First-principles data

[r2SCAN] Zr2SbP (0001) (P63/mmc), top layer half a plane of Sb, then Zr: outward relaxation of surface Sb atoms relative to the slab center = 0.05 Å
[r2SCAN] PtLa2O2 (103) (I4/mmm), top layer O, then La: outward relaxation of surface O atoms relative to the slab center = 0.16 Å
[r2SCAN] WTmO4Cl (110) (P-1), top layer O, then Cl and W: outward relaxation of surface O atoms relative to the slab center = -0.02 Å
[r2SCAN] La10S19 (001) (P42/n), top layer 2 S, then S: outward relaxation of surface S atoms relative to the slab center = 0.01 Å
[r2SCAN] MgSiAsP (010) (Cc), top layer As, then Mg: outward relaxation of surface As atoms relative to the slab center = 0.30 Å
[r2SCAN] YNb3S6 (P63/mcm), (0001) surface, ending in half a plane of Y over 3 S: outward relaxation of surface Y atoms relative to the slab center = -0.33 Å
[r2SCAN] D022 Pd3Nb (112), top layer Pd3Nb, then Pd3Nb: outward relaxation of surface Pd atoms relative to the slab center = 0.01 Å, outward relaxation of surface Nb atoms relative to the slab center = -0.18 Å
[r2SCAN+U] Fe3CaO5 (130) (Cmcm), top layer CaO, then 2 O: outward relaxation of surface O atoms relative to the slab center = 0.02 Å, outward relaxation of surface Ca atoms relative to the slab center = -0.04 Å
[r2SCAN] monoclinic LaS2 (100), top layer S, then La: outward relaxation of surface S atoms relative to the slab center = 0.05 Å
[r2SCAN] BeHf (110) (Cmcm), top layer Hf, then Be: outward relaxation of surface Hf atoms relative to the slab center = -0.27 Å
[r2SCAN+U] TiNi2O4 (110) (Fd-3m), top layer half a plane of NiO2, then NiTiO2: outward relaxation of surface O atoms relative to the slab center = -0.29 Å, outward relaxation of surface Ni atoms relative to the slab center = -0.31 Å
[r2SCAN] BaLaZn2Ge2 (P-3m1), (10-11) surface, ending in half a plane of La over Zn: outward relaxation of surface La atoms relative to the slab center = -0.23 Å
[r2SCAN] Al4Mo2Yb (101) (I4/mmm), top layer half a plane of Yb, then Mo: outward relaxation of surface Yb atoms relative to the slab center = -0.05 Å
[r2SCAN] Tm2Ni2Sn (P4/mbm), (100) surface, ending in Tm over Ni: outward relaxation of surface Tm atoms relative to the slab center = -0.13 Å
[r2SCAN+U] MoScCa2O6 (010) (P21/c), top layer O, then O and Ca: outward relaxation of surface O atoms relative to the slab center = -0.26 Å
[r2SCAN] Ba2Si3O8 (P21), (100) surface, ending in O over Ba: outward relaxation of surface O atoms relative to the slab center = -0.10 Å